Simulation summary

| Formula | System | Functional | Remark | Result |
|---|---|---|---|---|
| In-Ga-Zn oxide (amorphous, 2:3:1 metal atomic ratio) | O atom (bonded to 1 In and 2 Ga at 1.86 to 2.23 Å), melt-quench model no. 6, without defects | HSE06 on r2SCAN geometries | such values missed their lab check; a learned potential made the glass | quadrupole coupling C_Q of ¹⁷O 5.43 MHz |
| amorphous ternary oxide containing gallium and zinc in a mole ratio of 1 to 1 | O atom (bonded to 3 Ga; 3.80 Å from the defect) at an O vacancy (charge +2; the missing O was bonded to 1 Ga and 3 Zn; nearest metals Ga at 2.1 Å, Zn at 2.7 Å, Zn at 2.8 Å, Zn at 2.9 Å and Ga at 3.2 Å) | HSE06 on r2SCAN geometries | such values missed their lab check; a learned potential made the glass; includes a lasting rearrangement of the glass | quadrupole coupling C_Q of ¹⁷O 5.63 MHz |
| SiCl(CH₃)₃ + OH → SiCl(CH₂)(CH₃)₂ + H₂O (abstraction, gas phase) | - | ωB97X-D3(BJ) | - | reaction entropy at 298 K and 1 bar 23.0 J/(mol K); zero-point contribution to the reaction enthalpy -2.3 kJ/mol |
| α-cristobalite SiO₂(101) with a single-silanol surface concentration of 4.9 × 10¹⁴ cm⁻² | reaction O-Mg(C5H5)* + H2 → O-MgH* + CpH (co-reactant's ligand exchange; following O-H* + MgCp2 → O-Mg(C5H5)* + CpH; the grafted Mg is bonded to one O and one OH of the surface), slab area 1.63 nm² per cell | HSE06-D3(BJ)//r2SCAN+rVV10 | r2SCAN+rVV10 missed its lab check on barriers | activation barrier (from the adsorbed state) 1.15 eV; transition-state energy (relative to the separated reactants) 1.08 eV; reverse barrier (from the adsorbed products) 0.48 eV; overall barrier (largest rise from any state to a later one, desorption included) 1.34 eV |